Relaxed structures from a DFT study of Bi on Al's site in Al8SbAs7 (F-43m)

They can include metastable forms and reference structures, such as a clean host or a free molecule. Learned potentials proposed many of the starting structures, and made any amorphous part.

A periodic cell (Al63As56BiSb8, charge +1, atomic moments summing to 0.5 μB), relaxed in r2SCAN:
128
Lattice="-11.485 0 11.485 0 11.485 11.485 -11.485 11.485 0" pbc="T T T"
Sb 0.001 -0.001 -0.002
As -2.859 2.846 0.028
Sb -5.739 5.744 0.005
As -8.638 8.626 0.027
As -2.86 0.028 2.844
As -11.457 8.625 2.845
As -5.741 2.87 2.871
As -0.005 2.868 2.869
As -8.614 5.743 2.871
As -2.871 5.735 2.873
As -5.75 8.613 2.873
As -8.617 11.481 2.869
Al -4.316 4.311 4.31
Al -7.174 7.168 4.31
Al -10.043 10.052 4.311
Al -12.918 12.927 4.31
As -14.183 8.787 5.573
As -8.613 2.871 5.744
As -2.873 2.875 5.735
Sb -11.481 5.746 5.744
As -5.744 5.741 5.741
Sb -0.01 5.739 5.737
As -8.61 8.612 5.735
As -2.873 8.612 5.747
Sb -17.223 11.487 5.745
As -11.462 11.509 5.73
Sb -5.746 11.475 5.737
As -8.636 14.335 5.734
Al -7.174 4.311 7.17
Al -9.98 7.236 7.235
Al -4.313 7.172 7.172
Al -7.238 9.987 7.239
Al -12.857 10.112 7.197
Al -10.052 12.918 7.183
Al -15.733 12.991 7.235
Al -12.983 15.733 7.238
As -8.638 0.027 8.624
As -11.457 2.847 8.624
As -5.749 2.873 8.612
As -8.612 5.736 8.612
As -2.873 5.748 8.612
As -11.484 8.612 8.612
As -5.738 8.612 8.612
As -0.012 8.613 8.612
As -14.357 11.486 8.611
As -8.614 11.487 8.614
As -2.872 11.473 8.613
As -5.75 14.343 8.61
As -11.483 14.356 8.613
As -8.627 17.219 8.608
As -14.184 5.574 8.785
As -17.396 8.786 8.785
Al -7.238 7.239 9.987
Al -9.986 9.994 9.994
Al -12.976 12.984 9.994
Al -15.732 15.733 9.986
Al -10.044 4.311 10.052
Al -12.858 7.198 10.112
Al -15.771 10.111 10.111
Al -4.317 10.052 10.051
Al -18.66 12.927 10.051
Al -7.182 12.91 10.056
Al -10.061 15.788 10.056
Al -12.918 18.654 10.051
As -8.616 2.869 11.479
As -11.462 5.731 11.507
Sb -5.747 5.738 11.475
As -14.357 8.612 11.486
As -8.615 8.613 11.487
As -2.872 8.613 11.472
As -17.239 11.507 11.505
Sb -11.483 11.487 11.485
As -5.748 11.484 11.483
As -14.357 14.356 11.486
As -8.615 14.355 11.479
As -11.487 17.223 11.482
Al -12.916 4.311 12.926
Al -10.053 7.182 12.916
Al -18.659 10.054 12.927
Al -7.182 10.057 12.908
Al -15.787 12.916 12.916
Al -4.323 12.916 12.915
Al -12.913 15.788 12.907
Al -10.053 18.647 12.914
Al -15.733 7.236 12.991
Al -12.975 9.995 12.984
Al -21.477 12.978 12.976
Al -9.99 12.98 12.98
Al -18.724 15.732 12.968
Al -7.24 15.729 12.98
Al -15.736 18.719 12.96
Al -12.982 21.474 12.966
As -8.634 5.738 14.335
As -5.75 8.609 14.342
As -17.232 14.337 14.334
As -14.36 17.22 14.341
As -11.482 8.613 14.355
As -14.356 11.488 14.355
As -8.614 11.479 14.355
As -11.491 14.356 14.354
Al -12.983 7.239 15.731
Al -15.73 9.987 15.731
Al -18.722 12.969 15.731
Al -7.239 12.979 15.731
Al -21.486 15.733 15.729
Al -15.773 15.741 15.741
Al -9.99 15.729 15.73
Al -18.714 18.681 15.741
Al -12.925 18.696 15.668
Al -15.759 21.53 15.666
Al -10.061 10.058 15.787
Al -12.912 12.908 15.787
As -17.387 17.067 17.067
As -8.628 8.609 17.218
As -11.486 11.483 17.223
As -14.359 14.341 17.219
Al -10.054 12.916 18.647
Al -12.918 10.052 18.653
Al -15.736 12.961 18.718
Al -18.714 15.74 18.679
Al -12.925 15.669 18.694
Al -21.494 18.718 18.718
Bi -15.785 18.667 18.664
Al -18.787 21.529 18.694
Al -12.98 12.967 21.473
Al -15.758 15.668 21.53
Al -18.785 18.694 21.53
Al -21.487 21.474 21.472

A periodic cell (Al31As28BiSb4), relaxed in r2SCAN:
64
Lattice="0 11.485 0 -11.485 0 0 0 0 11.485" pbc="T T T"
As -5.743 0.018 0.035
As -8.598 2.863 0
As -11.441 5.72 0.036
As -8.642 8.606 0.047
Sb -11.478 11.473 0.01
As -2.858 2.825 0.052
Al -1.414 4.289 1.44
Al -7.175 10.045 1.439
Al -4.31 1.409 1.453
Al -9.981 1.485 1.501
Al -7.22 4.244 1.486
Al -10.052 7.153 1.455
Al -4.237 7.228 1.491
Al -1.488 9.978 1.502
As -5.736 2.838 2.849
As -2.859 0.005 2.87
As -11.48 2.854 2.885
As -8.626 5.726 2.851
As -2.862 5.721 2.861
As -11.461 8.607 2.866
As -5.742 8.604 2.863
As -8.611 11.468 2.879
Al -7.239 1.487 4.248
Al -1.457 7.211 4.215
Al -4.257 10.013 4.219
Al -1.423 1.417 4.321
Al -9.985 4.234 4.256
Al -4.3 4.25 4.255
Al -7.214 7.164 4.255
Al -10.046 10.039 4.318
As -5.912 5.553 5.519
As -2.729 8.739 5.622
Sb -5.738 0.001 5.745
As -2.858 2.868 5.741
Sb -11.475 5.735 5.749
As -8.598 8.607 5.739
As -11.466 11.48 5.747
As -8.638 2.831 5.753
Al -10.054 1.408 7.189
Al -4.236 1.489 7.24
Al -1.414 4.174 7.243
Al -7.205 4.259 7.163
Bi -4.336 7.122 7.237
Al -9.976 7.229 7.239
Al -7.289 10.05 7.24
Al -1.389 10.075 7.199
As -8.631 0.03 8.635
As -11.431 2.831 8.635
As -5.728 2.875 8.612
As -8.593 5.735 8.61
As -11.471 8.602 8.624
As -2.859 11.483 8.624
As -2.618 5.544 8.812
As -5.913 8.843 8.804
Al -1.481 1.489 10.006
Al -4.218 4.189 10.044
Al -7.276 7.247 10.038
Al -9.981 9.983 10.004
Al -7.158 1.433 10.059
Al -10.029 4.303 10.06
Al -1.355 7.16 10.116
Al -4.299 10.108 10.113
Sb -5.726 5.742 11.468
As -2.858 8.604 11.475

A periodic cell (Al31As28BiSb4, charge +2), relaxed in HSE06:
64
Lattice="0 11.485 0 -11.485 0 0 0 0 11.485" pbc="T T T"
As -5.747 0.01 0.006
As -2.855 2.868 0.004
As -11.475 5.737 0.006
Sb -5.747 5.737 0.019
As -8.616 8.629 0.004
As -2.868 8.616 -0.001
Al -4.315 1.441 1.423
Al -1.422 4.307 1.429
Al -10.043 7.168 1.423
Al -7.177 10.062 1.429
Al -9.99 1.493 1.494
Al -7.247 4.236 1.495
Al -4.247 7.237 1.485
Al -1.481 10.003 1.477
As -2.845 0.032 2.84
As -11.452 8.639 2.84
As -5.744 2.862 2.863
As 0 2.877 2.864
As -8.621 5.74 2.863
As -2.873 5.736 2.851
As -5.748 8.611 2.851
As -8.607 11.484 2.864
Al -7.234 1.484 4.244
Al -9.999 4.25 4.244
Al -1.423 7.189 4.166
Al -4.295 10.061 4.166
Al -1.419 1.444 4.298
Al -4.27 4.259 4.258
Al -7.224 7.214 4.258
Al -10.04 10.065 4.298
As -5.861 5.623 5.64
As -2.698 8.785 5.573
As -11.457 0.027 5.718
Sb -5.737 0.003 5.743
As -8.614 2.87 5.729
As -2.872 2.857 5.729
Sb -11.481 5.747 5.743
As -8.626 8.612 5.729
Bi -4.272 7.211 7.148
Al -10.043 1.441 7.177
Al -4.248 1.49 7.231
Al -1.446 4.193 7.191
Al -7.23 4.254 7.231
Al -9.994 7.236 7.231
Al -7.291 10.038 7.191
Al -1.355 10.129 7.219
As -8.624 0.012 8.62
As -2.868 0.005 8.609
As -5.757 2.843 8.612
As -11.472 2.86 8.62
As -8.641 5.726 8.612
As -11.479 8.616 8.609
As -2.763 5.62 8.742
As -5.864 8.721 8.742
Al -1.485 1.489 9.994
Al -4.317 4.187 10.042
Al -7.298 7.167 10.042
Al -9.995 9.999 9.994
Al -7.189 1.423 10.065
Al -10.061 4.294 10.065
Al -1.377 7.22 10.105
Al -4.264 10.107 10.105
Sb -11.476 0.008 11.48
As -8.616 2.868 11.48

A periodic cell (Al31As28BiSb4, charge +1, net moment 1 μB), relaxed in HSE06:
64
Lattice="0 11.485 0 -11.485 0 0 0 0 11.485" pbc="T T T"
As -5.749 0.021 0.013
As -2.863 2.854 0.02
As -11.463 5.735 0.013
As -8.629 8.621 0.02
Al -4.316 1.434 1.429
Al -1.425 4.305 1.426
Al -10.05 7.168 1.429
Al -7.179 10.059 1.426
Al -9.987 1.497 1.495
Al -7.24 4.244 1.49
Al -4.244 7.24 1.485
Al -1.489 9.995 1.488
As -2.858 0.03 2.844
As -11.454 8.626 2.844
As -5.742 2.856 2.852
As -0.004 2.875 2.867
As -8.627 5.742 2.851
As -2.87 5.734 2.854
As -5.75 8.614 2.853
As -8.61 11.48 2.867
Al -7.238 1.492 4.242
Al -9.991 4.245 4.242
Al -1.441 7.211 4.182
Al -4.273 10.042 4.181
Al -1.425 1.435 4.301
Al -4.29 4.263 4.254
Al -7.221 7.194 4.254
Al -10.049 10.059 4.301
As -5.886 5.598 5.583
As -2.706 8.778 5.582
As -11.46 0.024 5.728
Sb -5.738 0.002 5.74
As -8.626 2.858 5.738
As -2.869 2.867 5.726
Sb -11.481 5.746 5.74
As -8.617 8.615 5.726
Al -10.049 1.435 7.176
Al -4.244 1.496 7.232
Al -1.44 4.19 7.212
Al -7.219 4.265 7.193
Al -9.987 7.24 7.232
Bi -4.298 7.186 7.172
Al -7.294 10.044 7.212
Al -1.373 10.111 7.197
As -8.632 0.026 8.619
As -2.867 0.002 8.611
As -11.458 2.852 8.619
As -5.75 2.863 8.608
As -8.621 5.733 8.608
As -11.482 8.617 8.61
As -2.704 5.596 8.765
As -5.888 8.78 8.765
Al -1.49 1.496 9.992
Al -4.272 4.194 10.032
Al -7.29 7.211 10.032
Al -9.987 9.993 9.992
Al -7.18 1.432 10.055
Al -10.052 4.303 10.056
Al -1.373 7.197 10.103
Al -4.287 10.111 10.103
Sb -11.48 0.003 11.481
As -8.611 2.873 11.475
Sb -5.74 5.745 11.482
As -2.866 8.618 11.474

A periodic cell (Al31As28BiSb4), relaxed in HSE06:
64
Lattice="0 11.485 0 -11.485 0 0 0 0 11.485" pbc="T T T"
As -5.746 0.043 0.015
As -2.859 2.84 0.037
As -11.441 5.738 0.015
As -8.644 8.624 0.036
Al -4.311 1.422 1.44
Al -1.416 4.31 1.417
Al -10.062 7.173 1.44
Al -7.174 10.067 1.417
Al -9.975 1.509 1.48
Al -7.216 4.268 1.462
Al -4.232 7.252 1.468
Al -1.486 9.998 1.488
As -5.736 2.857 2.826
As -8.627 5.747 2.826
As -2.862 5.742 2.842
As -5.743 8.622 2.842
As -8.61 0.002 2.86
As -2.86 0.015 2.858
As -11.482 2.874 2.86
As -11.468 8.624 2.858
Al -7.235 1.507 4.229
Al -9.978 4.249 4.229
Al -4.299 4.269 4.231
Al -7.216 7.185 4.231
Al -1.467 7.226 4.21
Al -4.258 10.017 4.21
Al -1.422 1.432 4.298
Al -10.052 10.062 4.298
As -5.913 5.571 5.492
As -2.762 8.722 5.641
As -11.474 0.01 5.73
Sb -5.731 0.022 5.727
As -8.641 2.843 5.735
As -2.854 2.888 5.713
Sb -11.463 5.753 5.728
As -8.596 8.631 5.713
Al -7.207 4.278 7.137
Al -10.06 1.423 7.171
Al -4.229 1.515 7.219
Al -1.409 4.193 7.216
Bi -4.366 7.115 7.242
Al -9.969 7.255 7.219
Al -7.29 10.075 7.215
Al -1.398 10.086 7.184
As -2.859 0.017 8.605
As -8.633 0.051 8.615
As -11.432 2.851 8.615
As -5.727 2.898 8.59
As -8.587 5.758 8.59
As -11.468 8.624 8.605
As -2.607 5.571 8.784
As -5.911 8.875 8.781
Al -7.158 1.456 10.034
Al -1.481 1.509 9.987
Al -4.207 4.209 10.018
Al -10.027 4.326 10.034
Al -7.274 7.277 10.017
Al -9.975 10.002 9.987
Al -1.35 7.186 10.097
Al -4.298 10.135 10.096
Sb -5.718 5.766 11.44
Sb -11.475 0.009 11.478
As -8.596 2.887 11.46
As -2.853 8.632 11.453

A periodic cell (Al31As28BiSb4, charge -2), relaxed in HSE06:
64
Lattice="0 11.485 0 -11.485 0 0 0 0 11.485" pbc="T T T"
As -5.729 0.011 -0.001
As -2.888 2.814 0.055
As -8.668 8.597 0.054
Al -7.231 4.253 1.442
Al -1.437 4.302 1.405
Al -7.183 10.048 1.406
Al -4.342 1.414 1.454
Al -10.005 1.479 1.459
Al -10.069 7.142 1.452
Al -4.247 7.237 1.482
Al -1.517 9.967 1.494
As -2.883 0.008 2.847
As -5.76 2.865 2.835
As -0.013 2.856 2.848
As -8.62 5.725 2.835
As -2.894 5.699 2.841
As -11.475 8.601 2.846
As -5.786 8.59 2.841
As -8.629 11.472 2.849
Al -7.253 1.496 4.223
Al -9.988 4.231 4.223
Al -1.49 7.198 4.173
Al -4.287 9.993 4.174
Al -1.442 1.405 4.289
Al -4.402 4.326 4.297
Al -7.159 7.082 4.297
Al -10.079 10.042 4.29
As -2.727 8.757 5.524
As -8.618 2.866 5.733
As -2.901 2.852 5.669
Sb -0.006 5.728 5.717
As -5.697 5.788 5.725
As -8.632 8.584 5.669
Sb -5.756 11.478 5.716
As -0.003 11.481 5.739
Al -10.057 1.425 7.15
Al -7.137 4.347 7.069
Al -4.255 1.5 7.216
Al -1.427 4.111 7.166
Al -9.984 7.23 7.216
Al -1.457 10.027 7.175
Al -7.371 10.056 7.167
Bi -3.911 7.566 7.747
As -8.67 0.042 8.598
As -2.885 0.006 8.594
As -11.441 2.812 8.598
As -5.773 2.872 8.572
As -8.612 5.712 8.572
As -11.477 8.599 8.593
As -2.55 5.369 8.822
As -6.108 8.929 8.817
Al -7.172 1.415 10.026
Al -1.52 1.501 9.974
Al -4.241 4.149 10.008
Al -10.07 4.313 10.026
Al -7.334 7.243 10.007
Al -1.449 7.169 10.011
Al -9.983 9.964 9.975
Al -4.318 10.038 10.014
As -8.621 2.864 11.445
Sb -5.726 5.758 11.417
As -11.475 5.757 11.483
As -2.879 8.606 11.458
Sb -0.024 11.46 11.458

A periodic cell (Al31As28BiSb4, charge +2), relaxed in DD-RSH-CAM with forces of up to 0.12 eV/Å left:
64
Lattice="0 11.485 0 -11.485 0 0 0 0 11.485" pbc="T T T"
As -5.747 0.01 0.009
As -2.858 2.87 0.002
As -11.473 5.738 0.01
Sb -5.747 5.736 0.017
As -8.614 8.626 0.002
Al -4.314 1.442 1.423
Al -1.425 4.308 1.428
Al -10.041 7.17 1.424
Al -7.177 10.058 1.428
Al -9.987 1.497 1.499
Al -7.251 4.233 1.501
Al -4.245 7.239 1.486
Al -1.485 9.999 1.477
As -2.845 0.033 2.84
As -11.452 8.639 2.84
As -5.74 2.861 2.864
As -0.002 2.881 2.865
As -8.621 5.744 2.864
As -2.874 5.736 2.853
As -5.748 8.61 2.853
As -8.604 11.482 2.865
Al -7.237 1.488 4.244
Al -9.995 4.248 4.244
Al -1.427 7.193 4.167
Al -4.292 10.057 4.167
Al -1.42 1.444 4.298
Al -4.273 4.263 4.262
Al -7.221 7.212 4.262
Al -10.039 10.063 4.298
As -5.853 5.631 5.646
As -2.702 8.782 5.578
As -11.455 0.028 5.716
Sb -5.736 0.002 5.747
As -8.612 2.872 5.734
As -2.872 2.86 5.729
Sb -11.483 5.747 5.746
As -8.624 8.611 5.729
Bi -4.275 7.21 7.147
Al -10.043 1.441 7.177
Al -4.244 1.494 7.234
Al -1.453 4.194 7.198
Al -7.223 4.261 7.231
Al -9.991 7.24 7.234
Al -7.289 10.031 7.197
Al -1.355 10.128 7.215
As -8.623 0.012 8.617
As -2.87 -0.001 8.608
As -5.76 2.842 8.612
As -11.471 2.859 8.618
As -8.642 5.723 8.612
As 0.001 8.614 8.608
As -2.771 5.631 8.735
As -5.854 8.714 8.736
Al -1.491 1.492 9.989
Al -4.315 4.188 10.034
Al -7.296 7.168 10.034
Al -9.992 9.994 9.989
Al -7.19 1.42 10.065
Al -10.065 4.294 10.065
Al -1.378 7.214 10.104
Al -4.27 10.105 10.104
Sb -11.475 0.009 11.477
As -8.616 2.869 11.477
As -2.868 8.615 11.479

A periodic cell (Al31As28BiSb4, charge +1, net moment 1 μB), relaxed in DD-RSH-CAM:
64
Lattice="0 11.485 0 -11.485 0 0 0 0 11.485" pbc="T T T"
As -5.749 0.021 0.013
As -2.863 2.854 0.02
As -11.463 5.735 0.013
As -8.629 8.62 0.02
Al -4.316 1.434 1.429
Al -1.425 4.305 1.426
Al -10.05 7.168 1.429
Al -7.179 10.059 1.426
Al -9.987 1.498 1.495
Al -7.24 4.244 1.49
Al -4.244 7.24 1.485
Al -1.489 9.995 1.488
As -2.858 0.03 2.844
As -11.454 8.626 2.844
As -5.742 2.856 2.852
As -0.004 2.875 2.867
As -8.627 5.742 2.852
As -2.87 5.734 2.853
As -5.75 8.614 2.853
As -8.609 11.48 2.867
Al -7.238 1.492 4.243
Al -9.991 4.246 4.242
Al -1.442 7.211 4.182
Al -4.273 10.042 4.182
Al -1.425 1.434 4.301
Al -4.289 4.262 4.254
Al -7.221 7.195 4.254
Al -10.05 10.059 4.301
As -5.888 5.596 5.58
As -2.705 8.779 5.581
As -11.461 0.023 5.728
Sb -5.738 0.003 5.74
As -8.626 2.858 5.738
As -2.869 2.867 5.726
Sb -11.481 5.746 5.74
As -8.617 8.615 5.726
Al -10.049 1.434 7.176
Al -4.244 1.497 7.232
Al -1.44 4.189 7.211
Al -7.219 4.265 7.193
Al -9.987 7.24 7.233
Bi -4.299 7.185 7.173
Al -7.295 10.044 7.211
Al -1.373 10.111 7.198
As -8.632 0.026 8.619
As -2.867 0.003 8.61
As -11.458 2.852 8.619
As -5.75 2.863 8.608
As -8.622 5.733 8.608
As -11.481 8.617 8.61
As -2.701 5.594 8.766
As -5.889 8.783 8.766
Al -1.49 1.497 9.992
Al -4.272 4.194 10.031
Al -7.29 7.211 10.031
Al -9.987 9.993 9.992
Al -7.18 1.431 10.055
Al -10.053 4.303 10.056
Al -1.373 7.197 10.103
Al -4.287 10.112 10.103
Sb -11.48 0.003 11.481
As -8.611 2.873 11.475
Sb -5.74 5.745 11.482
As -2.866 8.618 11.474

A periodic cell (Al31As28BiSb4, charge -2), relaxed in DD-RSH-CAM:
64
Lattice="0 11.485 0 -11.485 0 0 0 0 11.485" pbc="T T T"
As -5.73 0.011 0
As -11.474 5.756 -0.001
As -2.888 2.814 0.055
As -8.669 8.596 0.054
Al -7.231 4.253 1.442
Al -1.437 4.3 1.406
Al -7.185 10.047 1.407
Al -4.342 1.415 1.456
Al -10.005 1.479 1.459
Al -10.069 7.141 1.455
Al -4.246 7.239 1.482
Al -1.519 9.965 1.494
As -2.883 0.007 2.847
As -5.759 2.867 2.837
As -0.012 2.856 2.848
As -8.617 5.726 2.837
As -2.894 5.699 2.84
As -11.476 8.601 2.846
As -5.786 8.59 2.84
As -8.629 11.473 2.849
Al -7.253 1.498 4.223
Al -9.986 4.231 4.223
Al -1.492 7.197 4.173
Al -4.287 9.992 4.173
Al -1.442 1.405 4.288
Al -4.399 4.327 4.298
Al -7.158 7.085 4.298
Al -10.079 10.042 4.288
As -2.729 8.755 5.527
As -8.616 2.868 5.735
As -2.901 2.851 5.668
Sb -0.005 5.728 5.716
As -5.691 5.793 5.729
As -8.633 8.584 5.668
Sb -5.756 11.479 5.716
As -0.002 11.482 5.738
Al -7.136 4.349 7.072
Al -10.057 1.426 7.151
Al -4.254 1.5 7.217
Al -1.425 4.108 7.163
Al -9.984 7.23 7.217
Al -1.455 10.029 7.175
Al -7.374 10.057 7.164
Bi -3.922 7.555 7.744
As -8.67 0.041 8.598
As -2.886 0.004 8.593
As -11.441 2.812 8.598
As -5.773 2.872 8.572
As -8.612 5.712 8.572
As -11.479 8.599 8.593
As -2.546 5.367 8.821
As -6.109 8.932 8.816
Al -7.173 1.415 10.026
Al -1.522 1.501 9.973
Al -4.241 4.148 10.007
Al -10.071 4.312 10.026
Al -7.335 7.244 10.006
Al -1.445 7.167 10.014
Al -9.982 9.963 9.974
Al -4.32 10.042 10.017
As -8.621 2.864 11.445
Sb -5.725 5.759 11.416
As -2.88 8.606 11.453
Sb -0.025 11.459 11.457

A periodic cell (Al31As28BiSb4), relaxed in HSE06 with forces of up to 0.10 eV/Å left:
64
Lattice="0 11.485 0 -11.485 0 0 0 0 11.485" pbc="T T T"
As -5.764 0.037 0.027
Sb -0.009 0.008 0.011
As -2.885 2.846 0.048
As -8.623 2.881 0.003
As -11.462 5.739 0.033
As -8.652 8.622 0.04
As -2.881 8.626 0
Al -4.335 1.429 1.449
Al -1.442 4.314 1.439
Al -10.071 7.174 1.448
Al -7.194 10.066 1.434
Al -10.008 1.506 1.505
Al -7.244 4.261 1.494
Al -4.267 7.247 1.496
Al -1.504 10.004 1.503
As -8.628 0.005 2.879
As -2.879 0.031 2.865
As -5.758 2.855 2.854
As -0.022 2.881 2.886
As -8.652 5.745 2.851
As -2.883 5.745 2.864
As -11.474 8.629 2.863
As -5.768 8.627 2.867
Al -1.465 7.23 4.214
Al -4.28 10.041 4.218
Al -1.448 1.443 4.324
Al -7.254 1.502 4.258
Al -10.011 4.258 4.262
Al -4.323 4.27 4.255
Al -7.244 7.186 4.255
Al -10.066 10.064 4.318
As -5.934 5.574 5.506
As -2.731 8.769 5.605
As -11.482 0.023 5.747
As -2.885 2.888 5.745
As -8.625 8.624 5.742
Sb -5.757 0.015 5.752
As -8.657 2.851 5.756
Sb -0.013 5.751 5.754
Al -10.071 1.429 7.192
Al -4.265 1.508 7.245
Al -1.436 4.196 7.244
Al -7.224 4.286 7.162
Bi -4.34 7.136 7.21
Al -10.005 7.246 7.244
Al -7.305 10.062 7.236
Al -1.407 10.1 7.198
As -8.647 0.043 8.633
As -2.881 0.015 8.624
As -11.458 2.849 8.636
As -5.754 2.896 8.617
As -8.615 5.752 8.615
As -0.007 8.627 8.63
As -2.631 5.575 8.806
As -5.913 8.851 8.787
Al -1.503 1.504 10.011
Al -4.244 4.221 10.041
Al -7.283 7.258 10.034
Al -9.997 10.003 10.007
Al -7.183 1.45 10.058
Al -10.055 4.318 10.06
Al -1.377 7.187 10.123
Al -4.316 10.124 10.115
Sb -5.748 5.758 11.478

A periodic cell (Al31As28BiSb4), relaxed in DD-RSH-CAM:
64
Lattice="0 11.485 0 -11.485 0 0 0 0 11.485" pbc="T T T"
As -5.765 0.044 0.035
Sb -0.014 0.009 0.015
As -2.879 2.843 0.049
As -8.621 2.886 -0.001
As -11.464 5.741 0.034
As -8.661 8.627 0.051
Al -1.438 4.309 1.436
Al -7.196 10.071 1.436
Al -4.332 1.428 1.457
Al -10.001 1.504 1.501
Al -7.237 4.269 1.482
Al -10.078 7.174 1.455
Al -4.258 7.248 1.489
Al -1.507 9.998 1.504
As -5.76 2.857 2.847
As -8.647 5.748 2.847
As -8.631 0.004 2.882
As -2.879 0.02 2.872
As -0.018 2.874 2.88
As -2.88 5.742 2.86
As -11.483 8.625 2.872
As -5.764 8.626 2.86
Al -4.318 4.267 4.249
Al -7.237 7.188 4.25
Al -1.478 7.225 4.223
Al -4.282 10.027 4.223
Al -1.446 1.437 4.319
Al -7.253 1.502 4.254
Al -9.999 4.249 4.25
Al -10.069 10.061 4.32
As -5.93 5.574 5.507
As -2.768 8.736 5.642
Sb -5.754 0.016 5.75
As -0.008 0.013 5.746
As -2.877 2.887 5.738
Sb -11.484 5.75 5.747
As -8.617 8.627 5.739
As -8.657 2.846 5.754
Al -10.079 1.426 7.189
Al -4.257 1.51 7.24
Al -1.429 4.193 7.238
Al -7.224 4.28 7.158
Al -9.996 7.25 7.24
Al -7.312 10.075 7.239
Al -1.413 10.091 7.204
Bi -4.378 7.132 7.252
As -2.88 0.016 8.624
As -8.653 0.054 8.636
As -11.451 2.851 8.636
As -5.748 2.898 8.61
As -8.606 5.757 8.609
As 0 8.629 8.627
As -2.63 5.575 8.803
As -5.934 8.875 8.806
Al -1.5 1.505 10.008
Al -4.236 4.214 10.038
Al -7.293 7.271 10.039
Al -9.997 10.008 10.011
Al -7.179 1.457 10.058
Al -10.049 4.327 10.057
Al -1.371 7.189 10.116
Al -4.32 10.134 10.117
Sb -5.741 5.765 11.462
As -2.879 8.628 11.475
